First-principles data

According to HSE06 on r2SCAN geometries, an O atom (bonded to 1 In and 2 Ga at 1.84 to 2.15 Å) in amorphous InGaZnO$_4$ generated with a cooling rate of 3 K/ps (pristine structure from quench run 8) (remark: such values missed their lab check; a learned potential made the glass) has a ¹⁷O quadrupolar coupling constant C_Q of 2.58 MHz.